How well do first-principles methods describe LuNi4In (F-43m)?

Lattice constant a. Calculations give 6.921 Å with r²SCAN. Measurements give 6.997 Å (MgCu4Sn type).